Computed values

[r2SCAN+rVV10] methylated amorphous SiO2 (a model of SiOCH), with 2.8 Si-CH3 and 1.4 OH per nm², reaction O-H* + Ir(acac)3 → O-Ir(acac)2* + Hacac (Ir(acac)3 = tris(acetylacetonato)iridium) at a full inhibitor layer of (dimethylamino)trimethylsilane (bound by SiMe3(NMe2) + H* → SiC3H9* + C2H7N; 0.7 per nm²), 1.45 nm² cell (remark: not checked against measurements; crowded by its periodic images; one patch of a glass that a learned potential made; the slab may have a lower form): Ea from the adsorbed state = 2.44 eV
[rev-vdW-DF2//r2SCAN+rVV10] H-covered Si(110) with one adatom bound to each topmost Si, etch step (*Si)(*SiH)SiF2 + HCl(g) → (*Si)SiClF2 + *SiH2 (HCl breaking the Si-Si chain bond; once the site has reacted with 1 HF), computational cell spanning 1.25 nm² in the surface plane (remark: r2SCAN+rVV10 missed its lab check on barriers): energy barrier from the adsorbed reactants to the transition state = 1.21 eV, energy of the transition state with respect to the infinitely separated reactants = 1.01 eV, backward activation energy Ea,b = 1.03 eV